DFT results

## CaCr2(P2O7)2 in P1, triclinic
r²SCAN+U results
stiffness coefficient c11: 213 GPa
stiffness coefficient c12: 24.2 GPa
stiffness coefficient c13: 52.8 GPa
stiffness coefficient c22: 229 GPa
stiffness coefficient c23: 45.0 GPa
stiffness coefficient c33: 164 GPa

## Zr2CoGa2 in C2/m, monoclinic
r2SCAN results
stiffness coefficient c44: 95.4 GPa
stiffness coefficient c55: 72.6 GPa
stiffness coefficient c66: 68.6 GPa
stiffness coefficient c15: -11.0 GPa
stiffness coefficient c25: 11.3 GPa
stiffness coefficient c35: 5.6 GPa

## Sc3Pt2In in P4/mmm, tetragonal
r2SCAN results
stiffness coefficient c11: 154 GPa
stiffness coefficient c12: 87.3 GPa
stiffness coefficient c13: 90.8 GPa
stiffness coefficient c33: 120 GPa
stiffness coefficient c44: 56.5 GPa
stiffness coefficient c66: 51.5 GPa

## Co2AsTe2 in P6_3/mmc, hexagonal
r²SCAN+rVV10 results
stiffness coefficient c11: 155 GPa
stiffness coefficient c12: 73.3 GPa
stiffness coefficient c13: 40.1 GPa
stiffness coefficient c33: 43.6 GPa
stiffness coefficient c44: 28.6 GPa

## BaLaAuTe3 in Cmcm, orthorhombic
r²SCAN+rVV10 results
stiffness coefficient c44: 4.5 GPa
stiffness coefficient c55: 20.5 GPa
stiffness coefficient c66: 28.3 GPa

## Ca6P3N in R-3, rhombohedral
r²SCAN+rVV10 results
stiffness coefficient c11: 88.7 GPa
stiffness coefficient c12: 33.9 GPa
stiffness coefficient c13: 38.2 GPa
stiffness coefficient c33: 40.6 GPa
stiffness coefficient c44: 18.7 GPa
stiffness coefficient c14: -2.7 GPa

## MgFeRh4Zn2 in P4/mmm
r2SCAN results
stiffness coefficient c11: 311 GPa
stiffness coefficient c12: 91.3 GPa
stiffness coefficient c13: 140 GPa
stiffness coefficient c33: 250 GPa
stiffness coefficient c44: 108 GPa
stiffness coefficient c66: 55.4 GPa

## Ag2CrO5 in C2/c, monoclinic
r2SCAN results
stiffness coefficient c11: 108 GPa
stiffness coefficient c12: 40.4 GPa
stiffness coefficient c13: 70.3 GPa
stiffness coefficient c22: 75.9 GPa
stiffness coefficient c23: 45.1 GPa
stiffness coefficient c33: 122 GPa

## La2Pd4AgGe3 in P-4m2, tetragonal
r2SCAN results
stiffness coefficient c11: 156 GPa
stiffness coefficient c12: 71.9 GPa
stiffness coefficient c13: 109 GPa
stiffness coefficient c33: 141 GPa
stiffness coefficient c44: 33.6 GPa
stiffness coefficient c66: 12.0 GPa

## La7Ir4Pd in Cm, monoclinic
r2SCAN results
stiffness coefficient c11: 92.5 GPa
stiffness coefficient c12: 48.9 GPa
stiffness coefficient c13: 41.8 GPa
stiffness coefficient c22: 93.2 GPa
stiffness coefficient c23: 40.7 GPa
stiffness coefficient c33: 86.8 GPa

## Rb3TaS4 in Pnma, orthorhombic
r²SCAN+rVV10 results
stiffness coefficient c11: 38.0 GPa
stiffness coefficient c12: 16.1 GPa
stiffness coefficient c13: 11.3 GPa
stiffness coefficient c22: 27.6 GPa
stiffness coefficient c23: 14.4 GPa
stiffness coefficient c33: 32.8 GPa

## K2Co(SO4)2·6H2O Tutton's salt
r²SCAN+U results
stiffness coefficient c46: -0.2 GPa

## Ba2FeO3Br in P4/nmm, tetragonal
r²SCAN+U+rVV10 results
stiffness coefficient c11: 123 GPa
stiffness coefficient c12: 74.1 GPa
stiffness coefficient c13: 36.9 GPa
stiffness coefficient c33: 55.8 GPa
stiffness coefficient c44: 33.8 GPa
stiffness coefficient c66: 77.3 GPa

## C4H4Li2O6 in Cc, monoclinic
r²SCAN+rVV10 results
stiffness coefficient c44: 10.1 GPa
stiffness coefficient c55: 15.8 GPa
stiffness coefficient c66: 23.4 GPa
stiffness coefficient c15: 3.1 GPa
stiffness coefficient c25: -5.1 GPa
stiffness coefficient c35: 3.8 GPa

## AgCr2O6 in P-1
r²SCAN+U results
stiffness coefficient c44: 7.5 GPa
stiffness coefficient c55: 12.8 GPa
stiffness coefficient c66: 11.2 GPa
stiffness coefficient c14: -0.2 GPa
stiffness coefficient c15: -3.1 GPa
stiffness coefficient c16: -2.0 GPa

## La2RuZnC in P4/mmm, tetragonal
r2SCAN results
stiffness coefficient c11: 170 GPa
stiffness coefficient c12: 33.5 GPa
stiffness coefficient c13: 36.1 GPa
stiffness coefficient c33: 326 GPa
stiffness coefficient c44: 25.5 GPa
stiffness coefficient c66: 20.6 GPa

## Ti3Ni4In in P4/mmm, tetragonal
r2SCAN results
stiffness coefficient c11: 255 GPa
stiffness coefficient c12: 112 GPa
stiffness coefficient c13: 133 GPa
stiffness coefficient c33: 200 GPa
stiffness coefficient c44: 53.3 GPa
stiffness coefficient c66: 33.6 GPa

## La4Mg3Ni2 in P2/m, monoclinic
r2SCAN results
stiffness coefficient c46: -2.2 GPa

## SmOF in Pnma, orthorhombic
r2SCAN results
stiffness coefficient c11: 174 GPa
stiffness coefficient c12: 81.1 GPa
stiffness coefficient c13: 114 GPa
stiffness coefficient c22: 211 GPa
stiffness coefficient c23: 121 GPa
stiffness coefficient c33: 250 GPa

## ordered YAgTe1.5Se0.5 in Cm, monoclinic
r²SCAN+rVV10 results
stiffness coefficient c46: -2.5 GPa

## Mg3FeO6 in R-3, rhombohedral
r²SCAN+U results
stiffness coefficient c11: 236 GPa
stiffness coefficient c12: 100 GPa
stiffness coefficient c13: 98.6 GPa
stiffness coefficient c33: 201 GPa
stiffness coefficient c44: 33.1 GPa
stiffness coefficient c14: 0.4 GPa

## ZrRh4Zn2Al in P4/mmm, tetragonal
r2SCAN results
stiffness coefficient c11: 311 GPa
stiffness coefficient c12: 119 GPa
stiffness coefficient c13: 159 GPa
stiffness coefficient c33: 286 GPa
stiffness coefficient c44: 99.2 GPa
stiffness coefficient c66: 87.2 GPa

## Ba5PI5 in C2/m
r²SCAN+rVV10 results
stiffness coefficient c11: 40.9 GPa
stiffness coefficient c12: 3.4 GPa
stiffness coefficient c13: 15.8 GPa
stiffness coefficient c22: 70.8 GPa
stiffness coefficient c23: 5.1 GPa
stiffness coefficient c33: 44.9 GPa

## C14H16N2S in P-1, triclinic
r²SCAN+rVV10 results
stiffness coefficient c45: -0.8 GPa
stiffness coefficient c46: 2.3 GPa
stiffness coefficient c56: -2.3 GPa

## ZnFe(CO3)2 in P-1, triclinic
r²SCAN+U results
stiffness coefficient c24: 14.9 GPa
stiffness coefficient c25: 0.0 GPa
stiffness coefficient c26: 8.1 GPa
stiffness coefficient c34: -2.5 GPa
stiffness coefficient c35: -1.2 GPa
stiffness coefficient c36: 1.2 GPa

## MgPd2CuGa2 in P-3m1, trigonal
r2SCAN results
stiffness coefficient c11: 172 GPa
stiffness coefficient c12: 82.0 GPa
stiffness coefficient c13: 38.9 GPa
stiffness coefficient c33: 152 GPa
stiffness coefficient c44: 21.0 GPa
stiffness coefficient c14: -9.4 GPa

## Ti2AlB6 in P6/mmm, hexagonal
r2SCAN results
stiffness coefficient c11: 657 GPa
stiffness coefficient c12: 75.0 GPa
stiffness coefficient c13: 52.1 GPa
stiffness coefficient c33: 463 GPa
stiffness coefficient c44: 112 GPa

## C8H26Br6O4S4Te in P-1, triclinic
r²SCAN+rVV10 results
stiffness coefficient c45: 0.5 GPa
stiffness coefficient c46: 0.0 GPa
stiffness coefficient c56: -0.7 GPa

## MnTa3(PO4)6 in P1
r²SCAN+U results
stiffness coefficient c44: 22.2 GPa
stiffness coefficient c55: 52.7 GPa
stiffness coefficient c66: 45.3 GPa
stiffness coefficient c14: -4.6 GPa
stiffness coefficient c15: -4.9 GPa
stiffness coefficient c16: -7.8 GPa

## Hf5ZrN6 in C2/m, monoclinic
r2SCAN results
stiffness coefficient c46: 53.0 GPa

## CH3CoNa3O7P2 in P2_1/m, monoclinic
r²SCAN+rVV10 results
stiffness coefficient c44: 29.7 GPa
stiffness coefficient c55: 19.7 GPa
stiffness coefficient c66: 26.8 GPa
stiffness coefficient c15: 1.4 GPa
stiffness coefficient c25: 1.9 GPa
stiffness coefficient c35: 10.2 GPa

## Y5Sn2Ge2 in Cmce
r2SCAN results
stiffness coefficient c44: 28.9 GPa
stiffness coefficient c55: 41.9 GPa